First-principles data

Ga7AlAs6Sb2 (Pm) by GFN1-xTB (tight binding) -> bulk modulus 57 GPa
AlB₅P₆ (No. 189) by DFT (PBE) (remark: doubtful) -> density of states within about 0.4 eV of the Fermi level 0.062 states/eV per atom
Ti₃TaCo₁₂ (No. 166), +2.4% (0001) biaxial strain, out-of-plane dimension fixed by optB86b-vdW -> calculated band gap 0.00 eV
NbPtSi (No. 216), under an applied pressure of 16 GPa by DFT (LDA) -> calculated band gap 0.00 eV
L11 NiCu, under an applied pressure of 4 GPa by r²SCAN+rVV10 -> volume 10.5 Å³ per atom
GeIn₃SbSe₇ (No. 156) by DFT (r2SCAN) -> electron effective mass 0.32 electron masses
LuGa₂AlO₆ (No. 146), R3 site ordering, fraction of unlike pairs = 23% by PBE+D3 (remark: doubtful: it includes the strain energy of another functional's geometry) -> formation energy -2.53 eV per atom
NbMoS₂Se₂ (No. 156) by PBE+D3(BJ) -> lattice constant a 3.287 Å, lattice constant c 12.27 Å, density 5.942 g/cm³, mean distance to the nearest neighbour 2.476 Å
CdZnSSe (No. 156), uniaxially strained by -2.4% along [0001] by DFT (r2SCAN) (remark: without LO-TO splitting) -> highest zone-center phonon 289 cm⁻¹
β1-NiZn, uniaxially strained by -1% along [110] by optB88-vdW -> density of states within about 0.2 eV of the Fermi level 0.315 states/eV per atom, energy relative to the unstrained cell 0.388 meV/atom, uniaxial stress, positive in tension -1.075 GPa
Cd₃AlGaSnO₈ (No. 8), ε_biax = -1% in the (010) plane by DFT (PBE) -> volume 12.9 Å³ per atom
Li₂CdZnP₂ (No. 160), +2% (0001) biaxial strain, out-of-plane dimension fixed by DFT (PBEsol) (remark: doubtful) -> static dielectric constant 19.0
Sr₄RhNbO₈ (No. 12) by DFT (r2SCAN) -> formation energy -2.78 eV per atom
SnGe₂SeTe₂ (No. 156) by DFT (LDA) -> hole mass (harmonic mean over directions) 0.095 m_e
Ba₂TiPbO₆ (No. 38) by DFT (PBE) -> electron effective mass 0.51 electron masses
NiSnO3 (R3c) by DFT (PBEsol) -> magnetic moment 0.00 μB per atom